reactant complex of the gas-phase protolysis SiH2(N(CH3)2)(OH) + H2O → SiH(N(CH3)2)(OH)2 + H2, S = 0
functional: PBE0-D3(BJ)//ωB97X-D3(BJ)
remark: not checked against measurements
enthalpy change from the free reactants at 298 K: -28.8 kJ mol⁻¹